Calculated properties

G0W0@ωB97X-D3(BJ)//ωB97X-D3(BJ) predicts that gaseous Ru(CO)4(py) (name: tetracarbonyl(pyridine)ruthenium) (remark: not checked against measurements) has a binding energy of occupied level 1 (counted from the highest, with levels of like energy grouped) of 7.4 eV, a binding energy of occupied level 2 (counted from the highest, with levels of like energy grouped) of 7.6 eV, a binding energy of occupied level 3 (counted from the highest, with levels of like energy grouped) of 9.2 eV, a binding energy of occupied level 4 (counted from the highest, with levels of like energy grouped) of 10.6 eV, a binding energy of occupied level 5 (counted from the highest, with levels of like energy grouped) of 11.6 eV and a binding energy of occupied level 6 (counted from the highest, with levels of like energy grouped) of 12.0 eV.
HSE06 predicts that Hf on La's site next to N on O's site in hexagonal La2O3 (P-3m1) (in its lowest form at each charge) (remark: the supercell may bias an open shell's anisotropy; not checked against measurements) has a slope of the formation energy with tensile biaxial strain in the (001) plane (charge -1, Fermi level at the valence band top) of -12 meV/%, a slope of the formation energy with tensile strain under uniaxial stress along [100] (charge -1, Fermi level at the valence band top, minimum over orientations) of -67 meV/% and a slope of the formation energy with tensile strain under uniaxial stress along [100] (charge -1, Fermi level at the valence band top, maximum over orientations) of 31 meV/%.
r2SCAN gives an In atom (bonded to 5 O; 3.94 Å from the defect) at interstitial H (charge -1; as H on metal; nearest metals Ga at 1.6 Å, In at 2.0 Å, Ga at 2.7 Å, In at 2.7 Å and Ga at 3.3 Å) in indium gallium oxide (amorphous, 1 In per 1 Ga) (remark: not checked against measurements; a learned potential made the glass; usually not the lowest form at this charge; without the cell's charged background, about 0.2 eV higher per unit of positive charge; with the core hole its sign may differ) an initial-state In 1s binding-energy shift (relative to its element's mean in the defect-free film) of -0.07 eV and an initial-state In 1s binding-energy shift (relative to the same atom without the defect) of -0.13 eV.
HSE06 on r²SCAN geometries gives 3C-SiC (F-43m) with S on 3.12% of the C sites (1.5×10²¹ cm⁻³) (periodic array of neutral dopants, at the undoped r2SCAN lattice, no spin-orbit coupling) (remark: not checked against measurements) a shift of the valence band edge on doping (aligned at the host's cores) of -0.113 eV, a spectral weight kept by the valence band edge of 99 %, a share of the valence band edge on S of 1.8 %, a shift of the conduction band edge on doping (aligned at the host's cores) of -0.245 eV, a spectral weight kept by the conduction band edge of 99 % and a share of the conduction band edge on S of 3.0 %.
r²SCAN+rVV10 predicts that polar orthorhombic (Pca21) ZrO2 with Sr on 3.12% of the cation sites and Nb on 6.25% of the cation sites (stress-free, one quasi-random Zr29Nb2SrO64 cell, uniform polarization reversal with the polar and spacer layers swapping roles) has a mean travel of the anions relative to the cations of 0.575 Å and an effective charge of an anion over its travel of -1.98 e.
TASK on r²SCAN+rVV10 geometries gives a shorted FeCAP made of (001)-oriented Pca21 ZrO2 and Mo(110) electrodes (8 cation planes thick, bcc Mo strained to fit the film, abrupt single-domain model, polarization counted from cubic fluorite, with 1/2 N added for each outermost cation at its top interface) (remark: not checked against measurements; such voltages were far off in lab checks, mostly with the wrong sign) a built-in voltage (top electron barrier minus bottom, at zero displacement field) of -0.27 V.
binary-encounter-Bethe (BEB) theory on Hartree-Fock orbitals with an ωB97M-V threshold gives gaseous AsMe2(OtBu) (name: (tert-butoxy)dimethylarsine) (remark: this method missed its lab check) a peak total electron-impact ionization cross section of 21.4 Å².
RPBE ΔSCF on r²SCAN+rVV10 geometries gives a surface Ti atom (bonded to 5 N, and to N of the adsorbate; level with the adsorbate-free surface's top heavy atom; one of 2 alike) beside the adsorbed product of the step N2H4 → NHNH2* + H* (N2H4 dissociates at a bond to H) on clean (100)-oriented TiN surface (coverage 0.86 per nm²) (remark: its lab check passed, but had no case like this; the program warned about the relaxation's electronic state; its calibration, in a metal, may not carry over; the product may have lower forms) a core-level Ti 2p3/2 binding energy (from the Fermi level, calibrated to one measured line) of 454.97 eV.
HSE06 predicts that a Si dangling bond (backed by three Si, a centre of the Pb family) near the interface of SiO2 on (001)-oriented Si (structure model 3) (0.9 Å into the Si from interface 1, total charge 0, reaction: Si-H + HF → Si-F + H2) (remark: one path at one site in one model; the products have a lower arrangement; not checked against measurements) has an energy of the final state relative to the neutral passivated site alone and HF in the gas of -0.45 eV.
HISS + transition-state theory with a kT/h prefactor gives a Si dangling bond (backed by three Si) near the interface of HfSiO4 on Si(001) (0.5 Å into the Si from interface 2, the lower (001) face of Si against HfSiO4, total charge 0, reaction: Si• + HF → Si-F + H) (remark: one path at one site in one model; the released atom ends up bonded, not free; not checked against measurements) a log10 of the zero-point-corrected forward rate per second (at 125 °C) of -5.6, a log10 of the zero-point-corrected forward rate per second (at 400 °C) of 2.2, a log10 of the zero-point-corrected reverse rate per second (at 125 °C) of -9.1 and a log10 of the zero-point-corrected reverse rate per second (at 400 °C) of 0.1.
PBEsol gives Ba-substituted m-phase Hf0.5Zr0.5O2 (P21/c) with a Ba cation fraction of 3.12% and a compensating O-vacancy fraction of 1.56% (clamped to the polar phase's (111) plane at -1% biaxial strain, in its own lowest orientation, one quasi-random Zr16Hf15BaO63 cell) (remark: not checked against measurements; the monoclinic phase is strongly distorted) an energy relative to the polar Pca21 film of 31.4 meV per formula unit.
r²SCAN+rVV10 gives the reaction Si-Si + NH3 → Si-NH2 + H-Si of one molecule with one Si-Si bond in silicon-rich hydrogenated amorphous silicon nitride (SiN:H) with 13% H (modelled as Si52N56H16) (at one 2.37 Å bond picked as typical, with the attacked Si bonded to 2 N and 2 Si, and the leaving Si to 1 H, 2 N and 1 Si at angles of 100°, 114° and 119° to the bond) (remark: the glass is a bond-switching model; other bonds change too) a zero-point correction to the reaction energy (from the free gas and the empty glass) of 0.09 eV.
rev-vdW-DF2 predicts that the reaction CH2CHCC* → CHCHCC* + H* on Si/Ti-terminated C54-TiSi2(131) (axes a < b < c) has a C-H distance in the transition state (breaking bond) of 1.53 Å, a magnitude of the transition state's imaginary frequency (rigid slab) of 812 cm-1, a net Bader charge on the adsorbate in the transition state of -2.98 e and a zero-point correction to the forward barrier of -0.14 eV.
r2SCAN gives Ag at the coincidence interface of Rh(111) with cubic (3C) SiC(111) terminated by Si (one solute atom per 0.75 nm², matched at 4:3 surface cells, rotated by 30°, SiC strained by 0.7% and 0.7%) (remark: not checked against measurements; an idealized interface, with no sites tried inside the SiC) a segregation energy from a substitutional site in bulk Rh (negative if bound) (most stable site) of -0.37 eV.
HSE06 on r²SCAN geometries predicts that an O atom (bonded to 2 Ga and 1 Zn; 2.88 Å from the defect) at an O vacancy holding two H (charge +2; as one H on metal and a hydroxyl; the missing O was bonded to 2 Ga and 1 Zn; nearest metals Ga at 1.8 Å, Zn at 2.2 Å, Ga at 2.9 Å, Zn at 3.1 Å and Ga at 3.2 Å) in gallium zinc oxide (amorphous, 1 Ga per 1 Zn) (remark: such values missed their lab check; a learned potential made the glass) has a quadrupole coupling C_Q of ¹⁷O of 6.01 MHz.
HISS gives P on Si's site next to interstitial O in α-quartz SiO2 (P3221) (net spin 1 μB at charge 0 and 0 μB at charge -1, in a metastable form at charge 0) (remark: one vibration describes it poorly; from an extrapolated curve; such barriers missed their lab check, and real ones can be far lower) a classical capture barrier from the configuration-coordinate curves (hole capture at charge -1) of 0.53 eV.
LAK on r²SCAN geometries predicts that an In atom (bonded to 5 O and 1 H; to 5 O without the defect; 2.10 Å from the defect) at interstitial H (charge -1; as H on metal; nearest metals Ga at 1.8 Å, In at 2.0 Å, In at 2.1 Å, Ga at 3.0 Å and Ga at 3.6 Å) in indium gallium oxide (amorphous, 1 In per 2 Ga) (remark: such values missed their lab check, which had only other elements; a learned potential made the glass; usually not the lowest form at this charge) has a quadrupole coupling C_Q of ¹¹⁵In of 228 MHz.
r2SCAN predicts that La migration by the vacancy mechanism in Ta2AlC (P63/mmc) (on Al's site, paired with a vacancy of Al) (remark: this method missed its lab check; an upper bound; diffusion in real samples may be far faster) has an activation energy of diffusion with equilibrium vacancies (against bulk Al) of 3.13 eV.
HSE06 on r²SCAN geometries gives an In atom (bonded to 5 O; to 6 O without the defect; 2.25 Å from the defect) at an O vacancy (charge +2; the missing O was bonded to 1 In and 2 Ga; nearest metals In at 2.2 Å, Ga at 2.4 Å, Ga at 2.8 Å, Ga at 2.9 Å and Zn at 3.0 Å) in amorphous phase of In-Ga-Zn-O with 1:3:2 cation stoichiometry (remark: such values missed their lab check, which had only other elements; a learned potential made the glass) a quadrupole coupling C_Q of ¹¹⁵In of -271 MHz.
r²SCAN ΔSCF on r²SCAN+rVV10 geometries gives an S atom (in CH3S; bonded to C, and to 2 Hf of the surface; accepting an H bond from O) of reacted MeSH (split into CH3S (on Hf) and H (on O)) on bare (-111) surface of monoclinic HfO2 (coverage 0.76 per nm²) (remark: its lab check passed, but had no case like this; other products may be lower) a core-level S 2p3/2 binding energy (from the vacuum level of the adsorbate-free surface, calibrated to one measured line) of 166.78 eV.
rev-vdW-DF2 predicts that the N in-diffusion saddle point at the (10-10)-oriented Ru surface (the most weakly bound atom of an adsorbed layer of 4.3 N atoms/nm² (3 per cell), with the others left on the surface, between its most stable site up to 2.15 Å deep and that 2.15 to 4.3 Å deep) has a height of N above the clean surface's top atoms of -2.97 Å, a distance from N to the nearest Ru of 1.83 Å, a distance from N to the nearest other N of the layer of 3.88 Å and a Bader charge of N of -0.92 e.
rev-vdW-DF2 predicts that the reaction Ir(EtCp)(chd)* → Ir(cyclo[C(CHCH3)CHCHCHCH])(chd)* + H* on Ir(111) precovered with 5.6 NH per nm² (1.61 nm² cell, chd: 1,3-cyclohexadiene) (remark: this method missed its lab check on clean surfaces' barriers; the layer rearranges into a lower form than its reference; the barrier may be too high, as the path starts above the reactants' lowest state; counts from the reactant's rearranged layer; the top may be too high, as its layer is in a higher form than the reactant's; the search may have missed a lower arrangement of the layer) has an activation barrier from the adsorbed reactant of 1.39 eV.
r2SCAN gives an ordered alloy with Se on 1 of 8 As sites in GaAs (F-43m) (neutral Ga8As7Se cell of symmetry F-43m, in tension along [111], other stresses relaxed) a volume change (at 1% tensile strain) of 0.5 %, a volume change (at 2.5% tensile strain) of 1.3 %, a volume change (at 5% tensile strain) of 2.7 %, a volume change (at 7.5% tensile strain) of 4.3 %, a volume change (at 10% tensile strain) of 6.1 % and a volume change (at 12.5% tensile strain) of 8.0 %.
r2SCAN predicts that an O atom (bonded to 2 Ga; to 2 Ga and 1 Zn without the defect; 3.49 Å from the defect) at interstitial H (charge -1; as H on metal; nearest metals Ga at 1.7 Å, Zn at 1.7 Å, Ga at 2.5 Å, In at 3.5 Å and In at 3.6 Å) in amorphous phase of In-Ga-Zn-O with 2:3:1 cation stoichiometry (remark: not checked against measurements; a learned potential made the glass; usually not the lowest form at this charge; includes a lasting rearrangement of the glass; without the cell's charged background, about 0.2 eV higher per unit of positive charge; with the core hole its sign may differ) has an initial-state O 1s binding-energy shift (relative to its element's mean in the defect-free film) of -0.67 eV and an initial-state O 1s binding-energy shift (relative to the same atom without the defect) of -0.77 eV.